First-principles data

## Sr2Ni3 (space group Immm), (100) surface, 4.2 Å film
BLYP results
density of states within about 0.2 eV of the Fermi energy: 1.974 states/eV per atom

## Hf3Ge2 (space group P4/mbm, tetragonal)
MS0 results
density of states within about 0.4 eV of the Fermi energy: 0.639 states/eV per atom

## NpAsTe (space group P4/nmm), (100) surface, 8.1 Å film
DFT-PBEsol results
mean nearest-neighbour (NN) spacing: 2.858 Å
separation of the film's two opposite outermost atomic planes: 6.704 Å
separation of the closest pair of atoms: 2.675 Å

## BaVSn2F8 (space group P-1, triclinic)
DFT (r2SCAN) results
atomic volume: 16 Å³/atom

## (100) PtPdZn4 surface (space group C2/m, monoclinic), 8.1 Å thick layer
hybrid DFT (HSE06) results
remark: doubtful: it includes the strain energy of another functional's geometry
E_surf: 0.9 J/m^2

## (010) Zr2PtGe surface (space group P21/m, monoclinic), 7.8 Å thick layer
hybrid DFT (HSE06) results
theoretical band gap: 0.0 eV

## HfV6P4 (space group P-6m2, hexagonal)
HSEsol results
density of states within about 0.4 eV of the Fermi energy: 0.566 states/eV per atom

## Sc3In2Al3N8 (space group R3m, rhombohedral), Cd-on-In substitution (site 2 of 2), 25% Cd-doped
DFT (r2SCAN) results
remark: doubtful
net spin magnetic moment per cell: 0.442 μB
largest atomic spin magnetic moment: 0.420 μB